With r2SCAN+rVV10, we obtain for the band of the free O-H stretch of hydrogen-bonded OH2 bonded to Y (one mode per cell) at the reacting site before the step Y-O-H* + HfCl4 → Y-O-HfCl3* + HCl (earlier: YCp3 binds at O-H and loses Cp as CpH, then H2O replaces the grafted group's Cp with OH, releasing CpH (twice)) on α-cristobalite SiO2(101) with 4.9 single silanols per nm² (1.6 nm² cell) (remark: not checked against measurements; one OH had gained or lost an atom beforehand, which the equation doesn't show; noisy force constants) an infrared band strength per cell for out-of-plane polarisation of 50 km/mol.